DFT results

| Formula | Symmetry | Case | Functional | Remark | Result |
|---|---|---|---|---|---|
| Cr-Ni-Ga compound CrNi₁₄Ga | P4/mmm | neutral Ni-site vacancy (site 1 of 5), supercell size: 32 atoms, reference: pure elements | mBEEF | doubtful: it includes the strain energy of another functional's geometry | formation energy 1.46 eV |
| Ca-Zn-In compound Ca₂Zn₇In | C222 | Cu on the Zn site (site 3 of 5), sublattice concentration 1/21 | PBEsol | - | density of states within about 0.4 eV of the Fermi level 0.443 states/eV per atom |
| SrTiO3 | R-3c | neutral Ti vacancy, 40-atom cell, from the pure elements | MACE-MPA-0 (machine-learned potential) | - | formation energy 14.62 eV |
| Mg-Pt-Ga compound MgPt₅Ga | P4/mmm | As on the Ga site, sublattice concentration 1/4 | optB88-vdW | doubtful: it includes the strain energy of another functional's geometry | substitution energy 0.29 eV |
| Na₄La₂TcReN₈ | C2 | - | PBEsol | - | median energy of the optical transitions 4.462 eV |
| Y2Cr2C3 | C2/m | (010) surface, 6.7 Å film | HSE06 | doubtful: it includes the strain energy of another functional's geometry | surface energy 2.02 J/m2 |
| Mo-Cr compound MoCr₄ | I4/m | (100) facet, t_film = 9.7 Å | MACE-MPA-0 (machine-learned potential) | - | surface energy 2.97 J/m2 |
| hafnium zirconium oxide Hf₃ZrO₈ | I4̄2m | neutral O-site vacancy (next to 1 Hf and 1 Zr), supercell of 24 atoms | HSE06 | - | calculated widest gap near the Fermi level 3.240 eV; calculated gap between filled and empty levels 2.098 eV |
| In₄P₃Sb | Pmm2 | - | HSE06 | - | calculated widest gap near the Fermi level 0.553 eV; calculated gap between filled and empty levels 0.553 eV |
| Ta2WMoSe8 | P-6m2 | Sb substituting for Se (site 2 of 4), 1 in 32 | rMS-RPBEl | - | density of states within about 0.4 eV of the Fermi level 0.454 states/eV per atom |
| CrP | - | (100) film, about 9 Å thick, with Mo for the outermost Cr | r2SCAN | - | density of states within about 0.2 eV of the Fermi level 0.839 states/eV per atom |
| Sr-Mg-La compound SrMg₄La₅ | P4/mmm | neutral Mg-site vacancy (site 1 of 2), supercell of 40 atoms | HSE06 | - | density of states within about 0.4 eV of the Fermi level 0.982 states/eV per atom |
| hafnium titanium copper germanide HfTiCu₂Ge₄ | P4mm | neutral antisite Cu on the Ti sublattice, supercell size: 32 atoms, reference: pure elements | r²SCAN+SOC | doubtful: it includes the strain energy of another functional's geometry | formation energy 3.25 eV |
| Ca-Au-In-Al compound Ca₂Au₃InAl₄ | P4̄m2 | neutral In self-interstitial, supercell size: 30 atoms, reference: pure elements | HSE06 | doubtful: it includes the strain energy of another functional's geometry | formation energy 1.36 eV |
| BaIr2Sn2 | Fddd | (010) surface, 5.8 Å film | r²SCAN+D3(BJ) | - | work function 3.74 eV |
| scandium ruthenium germanide Sc₄Ru₇Ge₆ | Im3̄m | Mn on the Ru site (6-fold site), sublattice concentration 1/14 | r2SCAN | - | lattice constant a 8.123 Å; mean distance from the doped site to its 6 nearest neighbours 2.537 Å; change in volume per atom 0.491 % |
| ScSb₅Se₆Te₃ | Cm | - | HSE06+D3 | - | lattice constant a 19.93 Å; lattice constant b 4.052 Å; lattice constant c 13.67 Å; density 5.908 g/cm³; mean distance to the nearest neighbour 2.815 Å; β of the conventional cell 129.7 ° |
| Sc3CoIn2 | P4/mmm | (110) surface, 9.0 Å film | HSE06 | - | net magnetic moment 0.09 μB/atom |
| MgHgZn₆S₄Te₄ | Pm | - | HSE06 | - | calculated band gap 0.69 eV |
| In-Sn compound In₂Sn | C2/m | (001) facet, t_film = 6.5 Å | PBEsol | - | work function 4.27 eV |
| Hf-Mn-Fe compound Hf₂Mn₃Fe | - | (101̄0) thin film, about 12 Å thick, orientation given in the ordered crystal's axes, with chromium in place of the outermost manganese | PBEsol | doubtful | work function 3.67 eV |
| Zr4Ag | I4/mmm | Cd substituting for Ag, 1 in 5 | PET-MAD-S 1.6 (machine-learned potential) | - | substitution energy -0.11 eV |
| Hf2TaIr | P4/mmm | - | optB88-vdW | - | density of states within about 0.4 eV of the Fermi level 0.850 states/eV per atom |
| hafnium zirconium niobium sulfide Hf₂Zr₂NbS₁₀ | P3m1 | neutral S-site vacancy (site 8 of 10), supercell of 45 atoms | rVV10 | - | density of states within about 0.4 eV of the Fermi level 0.400 states/eV per atom |
| Sc2TiZnN | P4/mmm | - | BEEF-vdW | - | calculated band gap 0.00 eV |
| potassium gold silver oxide K₂AuAgO₄ | Amm2 | (010) facet, t_film = 4.3 Å | HSEsol | - | calculated band gap 2.49 eV |
| titanium niobium gallium antimonide Ti₇Nb₃Ga₃Sb₃ | P6̄2m | neutral Sb-site vacancy, supercell size: 32 atoms, reference: pure elements | r2SCAN | - | formation energy 3.62 eV |
| Cs4BeAsP | R3m | - | MS2 | - | volume 41.9 Å³/atom |
| titanium niobium carbide Ti₅Nb₃C₄ | Cm | neutral C-site vacancy (site 1 of 3), supercell of 24 atoms | r2SCAN | - | mean outward shift of the defect site's first shell of neighbours 0.035 Å; largest shift of a host atom 0.099 Å |
| FrPbBi | Imm2 | (010) surface, 10.8 Å film | HSE06 | - | surface energy 0.14 J/m2 |
| molybdenum cobalt germanide MoCoGe | - | (001) thin film, thickness t ≈ 14 Å (ordered-cell indices) | HISS | - | calculated band gap 0.00 eV |
| BaSrTiMnSe₆ | P3m1 | - | PBEsol+DMFT | - | largest lasting moment of a d shell in the paramagnet 2.973 μB; largest instantaneous moment of a d shell 3.240 μB |